Calculated properties

Q: What does r2SCAN give for the basal 90° Shockley partial in zinc oxide (P63mc) (Burgers vector 1/3⟨1-100⟩, line along ⟨11-20⟩, glide plane (0001), core structure: glide set, unreconstructed, dipole array with cores 15 Å apart) (remark: not checked against measurements; the cell has little or no gap, so it may not be converged)?
A: The shortest Zn–O bond at the O dislocation core is 1.85 Å and the maximum Zn–O bond length at the O core is 2.18 Å.

Task: estimate the r2SCAN+rVV10 result for pseudomorphic copper on palladium (111) (film thickness of 3 monolayers) (remark: the slab's magnetism may be an artefact).
Answer: WF 4.55 eV, d_min(first layer–Pd_sub) 2.59 Å, Bader charge per atom in the first layer 0.12 e, abs(μ_spin) per atom (Hirshfeld, top layer) 0.01 μ_B and d-band center of the top layer relative to the Fermi level -2.35 eV

Task: estimate the transition-state theory on ωB97M-V//r2SCAN+rVV10 result for tetrakis(dimethylamido)hafnium adsorbed on amorphous Ta2O5 with 4.7×10¹⁴ OH/cm² (1.27 nm² of surface per supercell) (remark: not checked against measurements; one patch of a glass that a learned potential made; the slab has a lower form).
Answer: Ea(molecular desorption, 250 °C) in the Arrhenius rate law 2.15 eV, log10[k_des,mol (s⁻¹)] at 150 °C -2.8, log10[k_des,mol (s⁻¹)] at 250 °C 2.1, log10[k_des,mol (s⁻¹)] at 350 °C 5.4 and log10[k_des,mol (s⁻¹)] at 450 °C 7.8

Q: What does a collision-limit estimate on ωB97M(2)//PBE0-D3(BJ) give for the gas-phase reaction Mn(iPrCp)2 → Mn(iPrCp) + iPrCp (remark: not checked against measurements; the functionals disagree widely; far from the other functionals; a ground state's spin is unsure)?
A: The log10 of the upper limit to the high-pressure-limit rate constant (s⁻¹) at 200 °C is -21.8, the log10 of the upper limit to the high-pressure-limit rate constant (s⁻¹) at 300 °C is -14.0 and the log10 of the upper limit to the high-pressure-limit rate constant (s⁻¹) at 400 °C is -8.5.

Q: What does RPA@PBEsol//r2SCAN+rVV10 give for trimethylgallium adsorbed on an adsorbate-free Ru(0001) surface (coverage 0.99 × 10¹⁴ cm⁻², molecular state) (remark: not checked against measurements; at best metastable, as a reacted form is lower in r2SCAN+rVV10)?
A: The adsorption energy (negative if bound) is -1.22 eV.

Task: estimate the PBEsol + Kubo-Greenwood result for randomly placed B atoms on Si sites in tungsten disilicide (I4/mmm) (18% of Si sites, equivalent to 12.2 per 100 total lattice sites, no thermal vibrations, isotropic average) (remark: not checked against measurements; the extrapolation to zero broadening is over 20% unsure; the host has few or slow carriers, so it may be off severalfold).
Answer: residual electrical resistivity 43.9 μΩ·cm and specific residual resistivity of the defects ρ0/c 3.6 μΩ cm per % of sites

Q: What does r2SCAN give for interstitial oxygen (O_i) in Al6Re (Cmcm)?
A: The relaxation volume in a 224-site supercell is 6.2 Å^3 and the shortest defect–Al distance is 1.87 Å.

Q: What does one-shot HSE06 on r2SCAN+rVV10 orbitals and geometries give for a vacuum-separated ZrO2 (101) slab containing 5 cation planes and constructed from the tetragonal structure (space group P42/nmc) (-3% biaxially strained bare slab, indexed to a 3.6 × 3.6 × 5.2 Å cell) (remark: this method missed its lab check; the k-mesh can miss a band edge)?
A: The E_vac − E_VBM(bulk) averaged over both surfaces is 8.57 eV.

Q: What does LDA give for wurtzite-type ZnO with lithium substituted on 25% and gallium on 25% of the cation sites (cell and ions relaxed to zero stress, one Zn24Li12Ga12O48 SQS cell, single ferroelectric domain) (remark: not checked against measurements)?
A: The stiffness tensor element c11 is 174 GPa, the stiffness tensor element c12 is 92 GPa, the stiffness tensor element c13 is 83 GPa, the stiffness tensor element c33 is 183 GPa and the stiffness tensor element c44 is 39 GPa.

Q: What does PBEsol (partly with r2SCAN force constants) + T-matrix give for a substitutional iron impurity (Fe_Si) in silicon-I (q = -1, spin S = 1/2) (remark: not checked against measurements; leaves out scattering by the defect's spin or reorientation; rough, as its electronic state depends on the k-points)?
A: The resonance frequency for phonon scattering is 1.6 THz.

Q: What does HSE06 ΔSCF on r2SCAN geometries give for an In atom (neighbours O at 2.04, 2.10, 2.17, 2.29 and 2.34 Å; nearest metal Zn at 3.05 Å; 2.49 Å from the defect) at interstitial H (charge +1; as a hydroxyl; nearest metals In at 2.5 Å, In at 2.6 Å, In at 2.7 Å, In at 2.7 Å and In at 3.0 Å) in amorphous phase of In-Ga-Zn-O with 5:1:3 cation stoichiometry (remark: not checked against measurements; a learned potential made the glass; without the cell's charged background, about 0.2 eV higher per unit of positive charge)?
A: The XPS chemical shift ΔEb of the In 3d level relative to its mean in the defect-free film is 0.82 eV.

Q: What does ωB97X-D3(BJ) give for gaseous Sn(allyl)Me3⁻ (doublet, anion of: (allyl)trimethyltin) (remark: the ion is at best metastable)?
A: The Hirshfeld atomic charge of Sn is 0.23 e, the net Hirshfeld charge on the allyl ligand is -0.43 e, the Hirshfeld charge q of the least positively charged methyl ligand is -0.30 e, the highest Hirshfeld charge on any one methyl ligand is -0.25 e, the Hirshfeld spin population ρ_spin(Sn) is 0.45 and the Hirshfeld spin population on the allyl ligand is 0.32.

Task: estimate the r2SCAN+rVV10 result for 4% biaxially tensile-strained free-standing ML 2H-WS2 containing one C_S defect.
Answer: charge state with the lowest formation energy at midgap EF 0.00 e

Task: estimate the r2SCAN result for a Zn atom (neighbours O at 1.89, 1.94, 1.97 and 2.32 Å; nearest metal Zn at 3.21 Å; 1.89 Å from the defect) at an O vacancy (charge +2; the missing O was bonded to 1 In, 1 Ga and 2 Zn; nearest metals Zn at 1.9 Å, In at 2.4 Å, Zn at 2.8 Å, Ga at 2.8 Å and Ga at 3.6 Å) in amorphous phase of In-Ga-Zn-O with 2:1:1 cation stoichiometry (remark: such values missed their lab check; a learned potential made the glass; includes a lasting rearrangement of the glass).
Answer: ⁶⁷Zn quadrupole coupling constant (C_Q) 32.8 MHz and η (EFG) 0.34

Task: estimate the HSE06 ΔSCF result for a Si atom (bonded to 2 O at 1.67 Å, 1 B at 1.94 Å and 1 Ge at 2.42 Å; bonded to the added B; 0.5 Å into the amorphous SiO2 from the interface) at a Si dangling bond (backed by two Si and one Ge, a centre of the Pb family) with B in place of the Si (charge -1; spin moment 1 μB; 1.1 Å into the Si0.5Ge0.5 from the interface) in a stack of SiO2 on the (001) surface of Si0.5Ge0.5 constrained in plane to the silicon lattice (remark: atoms' shifts narrowly missed their lab check; one small model of the interface; the alloy is an ordered stand-in; the mean of any spin-split line; the frozen core made Si's shifts 12% too large in test molecules; includes this model's interface dipole).
Answer: EB(Si 2p) − ⟨EB⟩(Si 2p inside defect-free Si0.5Ge0.5) 1.05 eV

Q: What does transition-state theory on HSE06-D3(BJ)//r2SCAN+rVV10 give for the reaction N-H* + MoOF4 → N-MoOF3* + HF at a full inhibitor layer of acetic acid (bound by AcOH + NH2* → C2H3O2* + NH3; 4.3 per nm²) on a-Si3N4 slab terminated by NH2 (4.3 nm⁻²) and NH (4.3 nm⁻²) (1.16 nm² surface unit cell, gas-phase pressure of 10 Pa) (remark: not checked against measurements; a structure isn't fully relaxed; from a constrained structure, not a true saddle; its edge-sharing tetrahedra may be unusually reactive; one patch of a glass that a learned potential made; the slab has a lower form; with estimated vibrations)?
A: The activation energy for reaction out of the adsorbed state from the Arrhenius equation at 400 °C is 1.39 eV, the log k (base 10, k in s⁻¹) for the surface reaction from the adsorbed state at 400 °C is 2.9, the log10 of the rate constant of the reverse reaction in s⁻¹ at 400 °C is 6.2 and the decadic logarithm of the reaction probability per incident molecule at 400 °C is -4.7.

Q: What does PBEsol give for the perovskite phase of KNbO3 ((001) epilayer, -1% equibiaxial strain, Cm symmetry, pseudocubic axes chosen so that a ≤ b) (remark: not checked against measurements; functionals give different space groups)?
A: The cell length a is 3.965 Å, the lattice parameter b is 3.965 Å, the lattice constant c is 4.065 Å, the V/Z is 63.89 Å^3, the average cation–anion–cation bond angle between linked octahedra is 172.1 degrees and the maximum lattice angle deviation from 90° is 0.1 degrees.

Task: estimate the harmonic transition-state theory on optB88-vdW//rev-vdW-DF2 result for breakdown of CNH already adsorbed on Hf/N-terminated HfN(100) into NH* and adsorbed C (remark: the same calculation in rev-vdW-DF2 missed its lab check on barriers; the program warned about an electronic state; the barrier may be too low, as DFT didn't follow the whole path).
Answer: log₁₀ of the forward rate constant kf (s⁻¹) at 200 °C -1.1, log₁₀ of the forward rate constant kf (s⁻¹) at 300 °C 1.3, log₁₀ of the forward rate constant kf (s⁻¹) at 400 °C 3.0 and log₁₀(k_−1/s⁻¹), reverse step, per site with θ = 1 for each reacting adsorbate, T = 300 °C 5.5

Task: estimate the harmonic transition-state theory on rev-vdW-DF2 result for the reaction ring-C6* → chain-C6* on Al/Ni-terminated NiAl(110) (chain-C6: a chain of bare carbon atoms, ring-C6: a ring of bare carbon atoms) (remark: this method missed its lab check on barriers).
Answer: log₁₀ of the forward rate constant kf (s⁻¹) at 200 °C 6.7, log₁₀ of the forward rate constant kf (s⁻¹) at 300 °C 7.9, log₁₀ of the forward rate constant kf (s⁻¹) at 400 °C 8.8 and base-10 logarithm of the reverse reaction rate constant in s⁻¹ at 300 °C -5.5

Q: What does r2SCAN give for an O atom (bonded to 1 In, 1 Ga and 1 Zn; 3.72 Å from the defect) at an O vacancy (charge 0; the missing O was bonded to 2 In and 2 Zn; nearest metals In at 1.7 Å, Zn at 2.1 Å, In at 2.2 Å, Zn at 2.6 Å and Ga at 3.2 Å) in amorphous phase of In-Ga-Zn-O with 3:1:1 cation stoichiometry (remark: not checked against measurements; a learned potential made the glass; with the core hole its sign may differ)?
A: The ΔEB(O 1s, initial state) with respect to the pristine-film O average is 0.37 eV and the defect-induced initial-state shift in the O 1s binding energy of the same atom is -0.02 eV.

Q: What does rev-vdW-DF2 give for an adsorbed Ge monomer on clean θ-TaN(0001) (Ta-terminated)?
A: The adatom–Ta bond length (shortest) at the lowest-barrier diffusion transition state is 2.63 Å, the elevation above the unadsorbed surface's outermost atom at the activated state of the easiest hop is 2.12 Å, the Bader charge at the saddle point of the lowest-barrier hop is -0.43 e and the magnitude of the Hirshfeld atomic spin population N↑ − N↓ of the adatom at the easiest hop's saddle point is 0.00 μ_B.

Q: What does r2SCAN+rVV10 give for the reaction O-H* + CoCp2 → O-Co(C5H5)* + CpH (first ligand exchange) on OH-terminated α-Al2O3(0001) with a bridging-OH coverage of 15.3 per nm² (slab model with a 1.37 nm² lateral cell) (remark: its electronic state is in doubt)?
A: The d(Co-O) of the new bond, product is 1.88 Å.

Q: What does CCSD(T)//ωB97X-D3(BJ) give for the gas-phase reaction NbCl5 + H2O2 → Nb(OOH)Cl4 + HCl (remark: the same calculation in ωB97M-V missed its lab check on activation energies; its basis overbinds saddles with such heavy atoms, so the barrier is probably too low)?
A: The enthalpic barrier at 298 K from infinitely separated reactants along the singlet reaction path is 17.0 kJ mol⁻¹.

Q: What does PBE0-D3(BJ)//ωB97X-D3(BJ) give for the gas-phase protolysis MoH2Cp2 + N2H4 → MoH2(NH2NH)Cp + CpH (remark: the same calculation in ωB97M-V missed its lab check on activation energies)?
A: The enthalpic barrier at 298 K from infinitely separated reactants along the singlet reaction path is 147.6 kJ mol⁻¹.